Simulation summary

## HfSeTe, free-standing 2D crystal
PBE results
remark: doubtful: the cell and its end members may not have kept one structure
energy of mixing from HfSe2 and HfTe2 as such sheets: 8.376 meV/atom